Computed values

the study of a defect (r2SCAN, against HSE06's band edges) gives As on Se's site in Cu3PSe2S2 (Pmn21) a ΔEf of the defect at midgap under optimal growth conditions for its formation of 0.67 eV.

the study of a defect (r2SCAN, against HSE06's band edges) predicts that interstitial N in kyanite (Al2SiO5) (P-1) has a ΔEf of the defect at midgap under optimal growth conditions for its formation of 6.72 eV and an interstitial E_f at EF = Eg/2 (elemental chemical potential) of 5.69 eV.

the study of a defect (r2SCAN, against HSE06's band edges) gives Mg on C's site in C (Fd-3m) a ΔEf of the defect at midgap under optimal growth conditions for its formation of 10.88 eV.

the study of a defect (r2SCAN, against HSE06's band edges) predicts that an interstitial Zn atom in LaO6Y3 (Ia-3) has a ΔEf of the defect at midgap under optimal growth conditions for its formation of 1.07 eV and an interstitial E_f at EF = Eg/2 (elemental chemical potential) of 1.07 eV.

the study of a defect (r2SCAN, against HSE06's band edges) gives O vacancy in YAB (YAl3(BO3)4) (R32) a ΔEf of the defect at midgap under optimal growth conditions for its formation of 1.85 eV.

the study of a defect (r2SCAN, against HSE06's band edges, with one trapped carrier's self-interaction removed) gives a Co atom occupying an Ir lattice site in IrO6Y3 (R-3) a ΔEf of the defect at midgap under optimal growth conditions for its formation of -1.15 eV.

the study of a defect (r2SCAN, against HSE06's band edges, with one trapped carrier's self-interaction removed) gives interstitial Na in MgMo2O7 (P21/c) a ΔEf of the defect at midgap under optimal growth conditions for its formation of 0.13 eV and a Na_i formation energy (EF at midgap, elemental Na reference) of -3.11 eV.

the study of a defect (r2SCAN, against HSE06's band edges, with one trapped carrier's self-interaction removed) predicts that interstitial F in Cu2MoO4 (Fddd) has a ΔEf of the defect at midgap under optimal growth conditions for its formation of -0.09 eV and an interstitial E_f at EF = Eg/2 (elemental chemical potential) of -2.88 eV.

the study of a defect (r2SCAN+rVV10, against HSE06's band edges) predicts that a Fe atom occupying an In lattice site in CuAu-I ordered In0.5Ga0.5As (P-4m2) has a ΔEf of the defect at midgap under optimal growth conditions for its formation of 0.95 eV.

the study of a defect (r2SCAN, against HSE06's band edges) gives an interstitial Br atom in HfO5Y2 (Cmcm) a ΔEf of the defect at midgap under optimal growth conditions for its formation of 1.43 eV and an interstitial E_f at EF = Eg/2 (elemental chemical potential) of 0.35 eV.

the study of a defect (r2SCAN+rVV10, against HSE06's band edges) gives a vanadium atom occupying an As lattice site in AsBiTe3 (P21/m) a ΔEf of the defect at midgap under optimal growth conditions for its formation of 0.31 eV and a mid-gap defect formation energy minimised over sites and allowed chemical potentials of 0.31 eV.

the study of a defect (r2SCAN, against HSE06's band edges) gives an interstitial F atom in Bi6MoO12 (R-3) a ΔEf of the defect at midgap under optimal growth conditions for its formation of 1.05 eV and an interstitial E_f at EF = Eg/2 (elemental chemical potential) of -2.12 eV.

the study of a defect (r2SCAN+rVV10, against HSE06's band edges) gives a Hf atom occupying a Bi lattice site in BiS2 (bismuth disulfide) (C2/m) a ΔEf of the defect at midgap under optimal growth conditions for its formation of 1.32 eV.

the study of a defect (r2SCAN, against HSE06's band edges) gives an interstitial Na atom in ordered Ta0.5Nb0.5O2 (C2/m) a ΔEf of the defect at midgap under optimal growth conditions for its formation of 1.34 eV and an interstitial E_f at EF = Eg/2 (elemental chemical potential) of -0.59 eV.

the study of a defect (r2SCAN, against HSE06's band edges) gives an interstitial Co atom in Ag3PS4 (silver orthothiophosphate) (Pmn21) a ΔEf of the defect at midgap under optimal growth conditions for its formation of 2.06 eV and an interstitial E_f at EF = Eg/2 (elemental chemical potential) of 1.17 eV.

the study of a defect (r2SCAN, against HSE06's band edges) gives a Cu atom occupying a Zn lattice site in BeO4Zn3 (I-42m) a ΔEf of the defect at midgap under optimal growth conditions for its formation of 0.45 eV.

the study of a defect (r2SCAN, against HSE06's band edges) gives an interstitial Mg atom in perovskite calcium titanium trioxide (Pnma) a ΔEf of the defect at midgap under optimal growth conditions for its formation of -0.31 eV and an interstitial E_f at EF = Eg/2 (elemental chemical potential) of -1.10 eV.

the study of a defect (r2SCAN, against HSE06's band edges) gives an interstitial H atom in Ag3AsS4 (silver tetrathioarsenate) (Pmn21) a ΔEf of the defect at midgap under optimal growth conditions for its formation of 1.03 eV.

the study of a defect (r2SCAN+rVV10, against HSE06's band edges) predicts that an interstitial Cl atom in HgMg2Te3 (Cc) has a ΔEf of the defect at midgap under optimal growth conditions for its formation of 1.54 eV and an interstitial E_f at EF = Eg/2 (elemental chemical potential) of -0.82 eV.

the study of a defect (r2SCAN, against HSE06's band edges) predicts that interstitial Fe in Ag2CdSnTe4 (I-42m) has a ΔEf of the defect at midgap under optimal growth conditions for its formation of 1.49 eV and an interstitial E_f at EF = Eg/2 (elemental chemical potential) of 1.32 eV.

the study of a defect (r2SCAN, against HSE06's band edges, with one trapped carrier's self-interaction removed) predicts that an In atom occupying a Zn lattice site in S2TeZn3 (Cc) has a ΔEf of the defect at midgap under optimal growth conditions for its formation of 0.54 eV.

the study of a defect (r2SCAN+rVV10, against HSE06's band edges) predicts that an interstitial Mg atom in ordered InAs0.25P0.75 (P-43m) has a ΔEf of the defect at midgap under optimal growth conditions for its formation of 0.86 eV and an interstitial E_f at EF = Eg/2 (elemental chemical potential) of -0.03 eV.

the study of a defect (r2SCAN, against HSE06's band edges, with one trapped carrier's self-interaction removed) predicts that an Al atom occupying a Ge lattice site in Mg2GeO4 (magnesium orthogermanate) (Pnma) has a ΔEf of the defect at midgap under optimal growth conditions for its formation of 1.07 eV.

the study of a defect (r2SCAN, against HSE06's band edges) predicts that a vanadium atom occupying a P lattice site in MgP2 (Pna21) has a ΔEf of the defect at midgap under optimal growth conditions for its formation of 3.81 eV and a mid-gap defect formation energy minimised over sites and allowed chemical potentials of 3.81 eV.